First-principles data

monoclinic Ca$_{2}$O$_{6}$RuTi (P2$_{1}$/c, No. 14)
functional: r²SCAN
3d-projected local density of states at the Fermi level per eV per calcium atom: 0.023
3d-projected local density of states at the Fermi level per eV per titanium atom: 0.19
4d-projected local density of states at the Fermi level per eV per ruthenium atom: 1.65
2p-projected local density of states at the Fermi level per eV per oxygen atom: 0.11

TaNb3Ru2 (Cmmm)
functional: r²SCAN
5d-projected local density of states at the Fermi level per eV per tantalum atom: 0.38
4d-projected local density of states at the Fermi level per eV per niobium atom: 0.41
4d-projected local density of states at the Fermi level per eV per ruthenium atom: 0.37

cubic IrNbRuZn (F$\bar{4}$3m, No. 216)
functional: r²SCAN
4d-projected local density of states at the Fermi level per eV per niobium atom: 0.057
4d-projected local density of states at the Fermi level per eV per ruthenium atom: 0.084
5d-projected local density of states at the Fermi level per eV per iridium atom: 0.067
3d-projected local density of states at the Fermi level per eV per zinc atom: 0.002

Zn5In (P4/mmm)
functional: r²SCAN
3d-projected local density of states at the Fermi level per eV per zinc atom: 0.007
5s-projected local density of states at the Fermi level per eV per indium atom: 0.089
5p-projected local density of states at the Fermi level per eV per indium atom: 0.27